According to r2SCAN+D3(BJ), triclinic niobium(V) iodide (NbI5) (space group P-1) (at p = 4 GPa) has a reciprocal of the direction-averaged inverse hole effective mass of 0.421 m₀.
According to rSCAN, rhombohedral RbBrCl2 (space group R-3m) ((0001) in-plane biaxial strain of -1%) has a calculated minimum direct band gap of 3.001 eV.
At the GGA-PBEsol level, Zr6CN5 (space group C2/m) (+2% uniaxial strain along [010]) shows an average volume per atom of 12.1 Å³/atom.
At the optB86b-vdW level, PuIn2 (space group Cmmm) (+2.25% biaxial strain in the (100) plane) (remark: not the ground state) shows a density of states N(E) averaged over approximately EF ± 0.4 eV of 2.509 states/eV per atom and a largest local magnetic moment (spin contribution) of 5.242 Bohr magnetons.
According to r²SCAN, rhombohedral ZnAu2PdY4 (space group R-3m) (+2% axial strain in the [11-20] direction) has a density of states N(E) averaged over approximately EF ± 0.2 eV of 0.538 states/eV per atom, a strain energy of 2.524 meV atom⁻¹ and an axial stress under uniaxial loading (tensile positive) of 1.797 GPa.
According to GGA-PBEsol, CoIn2 (space group Fm-3m) has a lowest optical phonon frequency at Γ (imaginary shown as negative) of 145.9 cm⁻¹.
At the HSE06+BSE level, orthorhombic CBrN (space group Pmmn) (at p = 1.5 GPa) shows a lowest direct exciton binding energy of 1.871 eV, a first bright exciton energy EX of 4.500 eV and a refractive index n at 589 nm with electron-hole interaction of 1.852.
According to HSE06+BSE, PbZrO3 (space group R-3c) has a refractive index n at 589 nm with electron-hole interaction of 2.640. In experiments on PbZrO3 (Pbam), the refractive index is 2.16 (at 589 nm, least principal value).
According to r2SCAN+rVV10, O1-nickel(IV) oxide (space group P-3m1) (+1.6% axial strain in the [1-100] direction) has an average volume per atom of 9.6 Å³/atom.
At the PET-OMat-S (machine-learned potential) level, Ni3Sn-type InTi3 ((0001) in-plane biaxial strain of -1%) shows a strain energy of 1.842 meV atom⁻¹ and a mean in-plane normal stress in the tension-positive convention of -1.956 GPa.
At the r2SCAN+rVV10 level, tetragonal CrW4Nb5 (space group P4/mmm) shows a density of states N(E) averaged over approximately EF ± 0.2 eV of 0.734 states/eV per atom.
According to rVV10, triclinic C4H5NO4Se (space group P-1) (+1.6% axial strain in the [010] direction) (remark: doubtful: a label or description may not fit the structure that was computed) has an avg. transverse strain εT of -0.658 %.